Simulation summary

compound	space group	system	functional	remark	result
hydroxylated (0001) surface of hexagonal La$_{2}$O$_{3}$ with 10.0 OH groups per nm²	-	S atom (in SH; bonded to H, and to 2 La of the surface; accepting an H bond from O) of the adsorbed product of the step OH* + H2S → SH* + H2O, coverage 0.83 per nm²	r2SCAN on r2SCAN+rVV10 geometries	one of several forms of this termination; the surface is metastable, as it has a lower form; the product may have lower forms; a little less sure, as it converged slowly	QTAIM charge of S in the presence of the core hole, including the hole's charge -0.33 e; adsorbate Bader electron gain in the core-hole state (overstates charge transfer) 0.24
2H-MoS$_{2}$	#194	Nb on the Mo site complexed with a S-site vacancy, 2H polytype, at the measured lattice, charge -1	r2SCAN	the vacancy's electrons may be shared out unevenly	2-atom average of the S net atomic charge (Bader) at 4.0 Å from the defect center -0.66 e; 2-atom average of the Mo net atomic charge (Bader) at 4.1 Å from the defect center 1.22 e
bare Mo(110)	-	S atom (bonded to 4 Mo of the surface) of reacted SF4 (split into S (on Mo) and 4 × F (on Mo)), coverage 0.89 per nm²	r2SCAN on r2SCAN+rVV10 geometries	other products may be lower	Bader effective charge of sulfur in the ground state -0.85 e; QTAIM charge of S in the presence of the core hole, including the hole's charge -0.64 e; adsorbate Bader electron gain in the core-hole state (overstates charge transfer) 0.81
bare m-ZrO$_{2}$($\bar{1}$11) surface	-	S atom (in ClOS; bonded to O and Cl, and to O of the surface) of reacted SOCl2 (split into ClOS (on O and Zr) and Cl (on Zr)), coverage 0.75 per nm²	r2SCAN on r2SCAN+rVV10 geometries	other products may be lower; less sure, as electrons probably drifted into a level that the hole pulls down	QTAIM charge of S in the presence of the core hole, including the hole's charge 1.80 e; adsorbate Bader electron gain in the core-hole state (overstates charge transfer) 0.76